DFT results

isolated neutral Kr–Ir atom pair, minimum-energy electronic state among those found by scalar-relativistic r2SCAN → energy of the HOMO with the atoms 1.4 Å apart -4.78 eV, energy of the HOMO with the atoms 1.5 Å apart -4.76 eV, energy of the HOMO with the atoms 1.6 Å apart -4.78 eV, energy of the HOMO with the atoms 1.8 Å apart -4.98 eV, energy of the HOMO with the atoms 2 Å apart -4.92 eV, energy of the HOMO with the atoms 2.2 Å apart -4.65 eV
gas-phase dissociative electron attachment e⁻ + MoCl3(PMe3)2 → MoCl2(PMe3)2⁻ + Cl by ωB97M-V//ωB97X-D3(BJ) (remark: not checked against measurements; a ground state's spin is unsure) → thermochemical threshold at 0 K 3.01 eV